At the DFT-r2SCAN level, a bromine substitutional on oxygen in zircon-type GdVO4 (1-in-24 replacement) shows a cell spin magnetic moment of 43 μ_B and a largest local spin magnetic moment μ_spin of 6.940 μ_B. At the DFT-r2SCAN level, a chlorine substitutional on oxygen (site 1 of 3) in B-V2O5 (C2/c, no. 15) (doped with 3.33% chlorine) (remark: doubtful: the cell isn't fully relaxed) shows a cell spin magnetic moment of 1 μ_B and a largest local spin magnetic moment μ_spin of 0.566 μ_B. According to HSEsol, a cadmium substitutional on indium (next to 1 P and 3 Sb) in In2Al3P3Sb2 (R3m, no. 160) (1-in-8 replacement) (remark: doubtful) has a cell spin magnetic moment of 0.000 μ_B and a largest local spin magnetic moment μ_spin of 0.000 μ_B. At the r2SCAN+D3(BJ)-ATM level, a magnesium substitutional on platinum in half-Heusler TiPtGe (F-43m, no. 216) (1-in-8 replacement) shows a cell spin magnetic moment of 2 μ_B and a largest local spin magnetic moment μ_spin of 0.481 μ_B. According to DFT-r2SCAN, a neutral In vacancy (site 1 of 2) in In2Al4N5As (P3m1) (48-atom cell) (remark: doubtful: the moment doesn't fit the electron count, so bands are partly filled on this k-mesh) has a cell spin magnetic moment of 1.25 μ_B and a largest local spin magnetic moment μ_spin of 0.357 μ_B. At the DFT-r2SCAN level, a sulfur substitutional on oxygen (next to 1 Co) in Sr4TiCoO8 (Cmmm, no. 65) (1-in-16 replacement) shows a cell spin magnetic moment of 2 μ_B and a largest local spin magnetic moment μ_spin of 0.824 μ_B. According to DFT-PBEsol, an iodine substitutional on tellurium (site 1 of 5) in Mg2Cd4SeTe5 (P3m1, no. 156) (1-in-15 replacement) (remark: doubtful: the moment doesn't fit the electron count, so bands are partly filled on this k-mesh) has a cell spin magnetic moment of 0.521 μ_B and a largest local spin magnetic moment μ_spin of 0.030 μ_B. At the DFT-PBEsol level, a neutral Zn-on-Ge antisite in Rb2ZnGe (Cmcm) (32-atom cell) (remark: doubtful) shows a cell spin magnetic moment of 0.260 μ_B and a largest local spin magnetic moment μ_spin of 0.021 μ_B. According to optB88-vdW, a neutral Co vacancy in WMoIr3Co3 (P-6m2) (24-atom cell) (remark: doubtful) has a cell spin magnetic moment of 2.933 μ_B. According to DFT-PBEsol, a neutral antimony-site vacancy in ordered InP0.75Sb0.25 (Pmm2, no. 25) (cell size N_atoms = 32) has a cell spin magnetic moment of 0.926 μ_B. At the MS-B86bl level, a neutral chlorine-site vacancy in CsCaSbCl6 (P312, no. 149) (cell size N_atoms = 27) shows a cell spin magnetic moment of 1 μ_B and a largest local spin magnetic moment μ_spin of 0.353 μ_B. According to DFT (LDA), a manganese substitutional on copper in Y3CuGeSe7 (P63, no. 173) (1-in-4 replacement) (remark: doubtful: the moment doesn't fit the electron count, so bands are partly filled on this k-mesh) has a cell spin magnetic moment of 4.723 μ_B and a largest local spin magnetic moment μ_spin of 4.439 μ_B.